We ran PBEsol on ZnCrF6 (space group #148) (+2.4% strain applied along the [0001] axis) (remark: without LO-TO splitting) and found that its top optical phonon is 622 cm-1.
We ran SevenNet-0 (machine-learned potential) on AuCuAl2Se4 (space group #82) (remark: without LO-TO splitting) and found that its top optical phonon is 333 cm-1.
When ZrScRh10 (space group #12) (-2.25% axial strain along [100] at fixed cross-section) is calculated with r2SCAN (remark: without LO-TO splitting), the top optical phonon is 262 cm-1.
When Ta2WVC4 (space group Cmmm) is calculated with MACE-MPA-0 (machine-learned potential) (remark: without LO-TO splitting), the top optical phonon is 713 cm-1.
We ran PBEsol on Pt2CuAu (space group I4/mmm) (remark: without LO-TO splitting) and found that its top optical phonon is 194 cm-1.
When SnPt2S4Se2 (space group P3m1) (-1.5% uniaxial strain along [1-100]) is calculated with r2SCAN+D3(BJ) (remark: without LO-TO splitting), the top optical phonon is 349 cm-1.
We ran optPBE-vdW on MgCoGe (space group P4/nmm) (+1.5% biaxial strain in the (001) plane, other dimensions held) (remark: without LO-TO splitting) and found that its top optical phonon is 266 cm-1.
When Ru2Al3 (space group I4/mmm) (+2% uniaxial strain along [100]) is calculated with HSE06 (remark: without LO-TO splitting), the top optical phonon is 424 cm-1.
When V2IrC (space group R3m) (-0.5% uniaxial strain along [11-20]) is calculated with PBEsol (remark: without LO-TO splitting), the top optical phonon is 760 cm-1.
When CsMg4Bi3 (space group P4/mmm) is calculated with r2SCAN (remark: without LO-TO splitting), the top optical phonon is 260 cm-1.
When LiZn2ScO4 (space group #121) (at the lattice parameters of LiZn2AlO4) is calculated with r2SCAN+D3(BJ) (remark: without LO-TO splitting), the top optical phonon is 654 cm-1.
When CdHgSeTe (space group Pm) (+0.8% uniaxial strain along [001]) is calculated with r2SCAN (remark: without LO-TO splitting), the top optical phonon is 169 cm-1.
When GaAlNP (space group #160) is calculated with MACE-MPA-0 (machine-learned potential) (remark: without LO-TO splitting), the top optical phonon is 591 cm-1.
When AgSc2AsSe2 (space group #119) (at the lattice parameters of AgGa2AsSe2) is calculated with PBEsol (remark: without LO-TO splitting), the top optical phonon is 329 cm-1.
We ran PBEsol on ordered Zr0.5Hf0.5V2 (space group #216) (at the lattice parameters of ZrV4W) (remark: without LO-TO splitting) and found that its top optical phonon is 308 cm-1.
When LiFeCl4 (space group #82) is calculated with r2SCAN (remark: without LO-TO splitting), the top optical phonon is 371 cm-1.
We ran PBEsol on Ba2V3O9 (space group #4) (+1% biaxial strain in (001), no Poisson relaxation) (remark: without LO-TO splitting) and found that its top optical phonon is 907 cm-1.
When MgPb2I6 (space group #12) (-1.5% strain applied along the [010] axis) is calculated with HSE06+D3(BJ) (remark: without LO-TO splitting), the top optical phonon is 218 cm-1.
When Sr2Ag (space group #58) (pressurized to 1 GPa) is calculated with AM05 (remark: without LO-TO splitting), the top optical phonon is 151 cm-1.
When In2Ga5AlN8 (space group #156) is calculated with PBEsol (remark: without LO-TO splitting), the top optical phonon is 767 cm-1.
When CdZn3S2Te2 (space group #160) is calculated with r2SCAN (remark: without LO-TO splitting), the top optical phonon is 327 cm-1.
When Ga2MoWO8F2 (space group #115) is calculated with r2SCAN (remark: without LO-TO splitting), the top optical phonon is 1025 cm-1.
We ran PBEsol on NbMoRh2Pt2Zn2 (space group C222) (remark: without LO-TO splitting) and found that its top optical phonon is 253 cm-1.
When GaAl4NAs4 (space group #44) (pressurized to 6 GPa) is calculated with PET-OMAD-S (machine-learned potential) (remark: without LO-TO splitting), the top optical phonon is 707 cm-1.
When CdSnZn2Te4 (space group #82) (-0.75% strain applied along the [001] axis) is calculated with PBEsol (remark: without LO-TO splitting), the top optical phonon is 178 cm-1.
When Ti3C (space group #167) is calculated with r2SCAN (remark: without LO-TO splitting), the top optical phonon is 614 cm-1.
We ran PBEsol on TiMnCoSn (space group #216) ((001) plane strained biaxially by -1.5%) (remark: without LO-TO splitting) and found that its top optical phonon is 279 cm-1.
When TiMo2RuN4 (space group P-3m1) is calculated with SevenNet-0 (machine-learned potential) (remark: without LO-TO splitting), the top optical phonon is 669 cm-1.
We ran PBEsol on Gd2Si2O7 (space group #12) (pressurized to 5 GPa) (remark: without LO-TO splitting) and found that its top optical phonon is 1058 cm-1.
When NiPtGe (space group F-43m) is calculated with PBEsol (remark: without LO-TO splitting), the top optical phonon is 249 cm-1.
We ran r2SCAN on VGeAs (space group #107) (remark: without LO-TO splitting) and found that its top optical phonon is 246 cm-1.
We ran optB88-vdW on antiperovskite Ca3SnO ((111) plane strained biaxially by +0.75%) (remark: without LO-TO splitting) and found that its top optical phonon is 296 cm-1.